Calculated properties

the BaZrS3(11-20) surface in P3m1 (film thickness 8.9 Å) was studied in WC (remark: doubtful: it includes the strain energy of another functional's geometry), where its surface energy per unit area equals 0.24 J m-2. Within DFT-r2SCAN, the Ni2GeSi(010) surface in P2_1/m (film thickness 5.1 Å) (remark: doubtful: it includes the strain energy of another functional's geometry) is found to have a surface energy per unit area of 1.69 J m-2. the MgZnO2(11-20) surface in P3m1 (film thickness 4.9 Å) was studied in DFT-PBE, where its surface energy per unit area equals 1.13 J m-2. the MgAg(10-10) surface in R-3m (film thickness 5.2 Å) was studied in EAM (force field), where its surface energy per unit area equals 0.69 J m-2. the Mg2SiO4(010) surface in Pbam (film thickness 4.4 Å) was studied in DFT-PBEsol, where its surface energy per unit area equals 1.87 J m-2. Within revPBE, the tetragonal ZrOS(100) surface (film thickness 10.7 Å) (remark: doubtful: it includes the strain energy of another functional's geometry) is found to have a surface energy per unit area of 0.58 J m-2. Within PET-OMat-S (machine-learned potential), the (010) surface of LiBO2 in P21/c (10.9 Å film) is found to have a surface energy per unit area of 0.58 J m-2. the zircon-type GdVO4(110) surface (film thickness 5.1 Å) was studied in DFT-PBE, where its surface energy per unit area equals 0.64 J m-2.